Simulation summary

We ran HSE on Cu₂SbAsS₄ (space group P2₁/c, monoclinic) and found that its computed VBM–CBM gap is 1.5 eV.
When KAsF6 (space group R-3) is calculated with HSE, the computed VBM–CBM gap is 8.2 eV.